First-principles data

crystal & symmetry & system & functional & remark & result \\
\hline
Zr₄P₃O & No. 65 & [001], [010] shear strain component = +2.4% & MS-PBEl & - & electronic density of states near the Fermi level (within about 0.2 eV) 0.518 states/eV per atom; energy relative to the unstrained structure 1.490 meV/atom; shear stress σs 1.165 GPa \\
Co3PtNi4 & Cm & - & r²SCAN & - & electronic density of states near the Fermi level (within about 0.2 eV) 0.880 states/eV per atom; electron spin polarization in an energy window around EF -67.52 %; maximum local spin moment 2.006 Bohr magnetons \\
ordered InAs₀.₅P₀.₅ & No. 123 & - & rVV10 & - & electronic density of states near the Fermi level (within about 0.2 eV) 0.638 states/eV per atom \\
Ba₃Sn₂Ge₂ & No. 71 & - & AM05 & - & electronic density of states near the Fermi level (within about 0.2 eV) 0.572 states/eV per atom \\
PdAuCu₃ & No. 15 & - & GGA-PBEsol & - & electronic density of states near the Fermi level (within about 0.2 eV) 0.310 states/eV per atom; Voigt–Reuss–Hill shear modulus 51.64 GPa; polycrystalline Young's modulus (Hill) 141.2 GPa; polycrystalline Poisson's ratio ν (Hill average) 0.367; longitudinal wave velocity of the polycrystalline aggregate 4.447 km s⁻¹; aggregate shear-wave velocity VS 2.036 km s⁻¹ \\
In₂AlAsSb₂ & No. 22 & +2% [001] uniaxial strain & r²SCAN & - & electronic density of states near the Fermi level (within about 0.2 eV) 0.386 states/eV per atom; energy relative to the unstrained structure 2.571 meV/atom; stress along the uniaxial loading direction (positive for tension) 1.628 GPa \\
Cd4IrAuIn2 & P-6m2 & - & mBEEF & - & electronic density of states near the Fermi level (within about 0.2 eV) 0.243 states/eV per atom \\
Pt₇Ni & No. 225 & -3% [111] uniaxial strain & WC & - & electronic density of states near the Fermi level (within about 0.2 eV) 1.617 states/eV per atom; electron spin polarization in an energy window around EF -25.77 %; maximum local spin moment 0.905 Bohr magnetons \\
LiCa₂RuO₆ & No. 87 & -0.8% [110] uniaxial strain & r2SCAN+D3(BJ)-ATM & - & electronic density of states near the Fermi level (within about 0.2 eV) 0.314 states/eV per atom; electron spin polarization in an energy window around EF 98.56 %; maximum local spin moment 0.624 Bohr magnetons \\
CsRbBi₃ & No. 69 & - & optB86b-vdW & - & electronic density of states near the Fermi level (within about 0.2 eV) 0.243 states/eV per atom \\
rhombohedral bismuth & No. 166 & [11̄00], [112̄0] shear strain component = +1.5% & AM05 & doubtful: the k-mesh, or the interpolation on it, may be too coarse & electronic density of states near the Fermi level (within about 0.2 eV) 0.117 states/eV per atom \\
TiRuRhB & No. 216 & - & GGA-PBEsol & - & electronic density of states near the Fermi level (within about 0.2 eV) 0.124 states/eV per atom; Voigt–Reuss–Hill shear modulus 94.01 GPa; polycrystalline Young's modulus (Hill) 252.9 GPa; c11 448.1 GPa; c12 184.1 GPa; c44 74.71 GPa \\
Mn2NiGe & P4/mmm & - & r²SCAN & - & electronic density of states near the Fermi level (within about 0.2 eV) 0.536 states/eV per atom; average band velocity magnitude at EF 4.937 10⁵ m/s; electron spin polarization in an energy window around EF -9.10 %; maximum local spin moment 3.708 Bohr magnetons \\
Ti₃Ir₂NiPb₂Si & No. 38 & - & GGA-PBEsol & - & electronic density of states near the Fermi level (within about 0.2 eV) 0.837 states/eV per atom \\
Ti₄Ni₅Ga & No. 123 & - & HSE & - & electronic density of states near the Fermi level (within about 0.2 eV) 0.535 states/eV per atom \\
Li₇Au₂ & No. 162 & - & DFT-LDA & - & electronic density of states near the Fermi level (within about 0.2 eV) 0.330 states/eV per atom \\
Ru₂Pt₄CoCu & No. 21 & - & GGA-PBEsol & - & electronic density of states near the Fermi level (within about 0.2 eV) 1.120 states/eV per atom; electron spin polarization in an energy window around EF -11.57 %; Voigt–Reuss–Hill shear modulus 122.2 GPa; polycrystalline Young's modulus (Hill) 319.3 GPa; polycrystalline Poisson's ratio ν (Hill average) 0.306; longitudinal wave velocity of the polycrystalline aggregate 5.099 km s⁻¹ \\
Y2Ni3SnGe4 & P-4m2 & on the lattice of Y2Ni3AlGe4 & r²SCAN & - & electronic density of states near the Fermi level (within about 0.2 eV) 0.296 states/eV per atom \\
NaCu₂LaSb₂ & No. 164 & - & PBEsol+D3(BJ) & - & electronic density of states near the Fermi level (within about 0.2 eV) 0.141 states/eV per atom \\
HfTe & P4/nmm & +1.2% biaxial strain in the (001) plane & optPBE-vdW & - & electronic density of states near the Fermi level (within about 0.2 eV) 0.675 states/eV per atom; average band velocity magnitude at EF 2.949 10⁵ m/s; energy relative to the unstrained structure 4.291 meV/atom; average in-plane stress (σxx + σyy)/2 (tensile > 0) 2.291 GPa \\
HfAgGe2 & P4/nmm & - & r²SCAN & - & electronic density of states near the Fermi level (within about 0.2 eV) 0.383 states/eV per atom; Voigt–Reuss–Hill shear modulus 63.24 GPa; polycrystalline Young's modulus (Hill) 161.2 GPa; c11 197.8 GPa; c12 104.4 GPa; c13 80.80 GPa \\
TaAlGe & I4mm & - & MS-B86bl & - & electronic density of states near the Fermi level (within about 0.2 eV) 0.809 states/eV per atom; average band velocity magnitude at EF 3.703 10⁵ m/s \\
Hf₃IrCu₂Al₃ & No. 189 & at 12 GPa & PBEsol+SOC & - & electronic density of states near the Fermi level (within about 0.2 eV) 0.675 states/eV per atom \\
Tl₂Sc₂Bi₂S & No. 139 & - & optB88-vdW & - & electronic density of states near the Fermi level (within about 0.2 eV) 0.226 states/eV per atom \\
TaNbCo₅Ni & No. 123 & - & PBEsol+SOC & - & electronic density of states near the Fermi level (within about 0.2 eV) 1.022 states/eV per atom \\
Y₃Ni₂Ag₃ & No. 189 & -1% isotropic strain within the (0001) plane & MS1 & doubtful: the average over energy may be far from the value at the Fermi level itself, and can even change the other way & electronic density of states near the Fermi level (within about 0.2 eV) 0.682 states/eV per atom \\
Nb₃Cr₅ & No. 65 & - & MGGAC & - & electronic density of states near the Fermi level (within about 0.2 eV) 0.667 states/eV per atom \\
Pt₂FeCo & No. 44 & - & HSE & - & electronic density of states near the Fermi level (within about 0.2 eV) 0.418 states/eV per atom; electron spin polarization in an energy window around EF -39.01 %; maximum local spin moment 3.449 Bohr magnetons \\
MnFeGe & No. 59 & +1.6% isotropic strain within the (001) plane & SCAN+rVV10 & - & electronic density of states near the Fermi level (within about 0.2 eV) 0.446 states/eV per atom; electron spin polarization in an energy window around EF -36.88 %; maximum local spin moment 3.195 Bohr magnetons \\
Ti₄N₅ & No. 12 & in the Zr₄N₅ lattice & r²SCAN & - & electronic density of states near the Fermi level (within about 0.2 eV) 0.353 states/eV per atom \\
TiHg & P4/nmm & - & r2SCAN+SOC & - & electronic density of states near the Fermi level (within about 0.2 eV) 0.710 states/eV per atom; maximum local spin moment 0.429 Bohr magnetons; max. abs. orbital moment on a single atom 0.007 Bohr magnetons \\
Mg6Rh2Pt & P-3m1 & - & SOGGA11 & - & electronic density of states near the Fermi level (within about 0.2 eV) 0.302 states/eV per atom \\